Simulation summary

CoFe in Cmmm, (100) surface, 9.7 Å film / LDA (VWN) (remark: doubtful) / magnetic moment per atom: 2.17 μB per atom
monoclinic Pd3Ni in #15 / vdW-DF-cx / magnetic moment per atom: 0.40 μB per atom
tetragonal TiNbO4 (1 0 0) in #119, d_slab = 5.9 Å / r2SCAN+rVV10 / magnetic moment per atom: 0.04 μB per atom
fcc nickel (1 1 0), d_slab = 3.7 Å / DFT-LDA / magnetic moment per atom: 0.73 μB per atom
Ba2Ca2TiRuO8 in Amm2 / HSE06 hybrid DFT / magnetic moment per atom: 0.14 μB per atom
monoclinic VSnS4 in #10 / DFT-LDA / magnetic moment per atom: 0.08 μB per atom
orthorhombic Fe3Pd (0 1 0) in #65, d_slab = 6.3 Å / WC / magnetic moment per atom: 2.19 μB per atom
monoclinic NiFe (1 0 0) in #12, d_slab = 12.2 Å / r2SCAN meta-GGA / magnetic moment per atom: 1.75 μB per atom
MnMoN2 in P63/mmc / r2SCAN meta-GGA / magnetic moment per atom: 0.66 μB per atom
trigonal Fe2Ni (10-11) in #164, d_slab = 7.9 Å / DFT (PBE) / magnetic moment per atom: 2.03 μB per atom
tetragonal YMnAs2 (1 0 0) in #129, d_slab = 5.8 Å / DFT (PBE) / magnetic moment per atom: 0.54 μB per atom
B2 iron rhodium (1 1 0) in #221, d_slab = 10.6 Å / DFT (PBE) / magnetic moment per atom: 2.14 μB per atom
triclinic FePtNi in #1 / DFT (PBEsol) / magnetic moment per atom: 1.28 μB per atom
orthorhombic PdNi (1 0 0) in #59, d_slab = 6.7 Å / vdW-DF-cx / magnetic moment per atom: 0.53 μB per atom
CdFeBr4, 2D form / DFT (PBE) / magnetic moment per atom: 0.67 μB per atom
trirutile cobalt tantalate (0 0 1), d_slab = 9.0 Å / r2SCAN meta-GGA / magnetic moment per atom: 0.33 μB per atom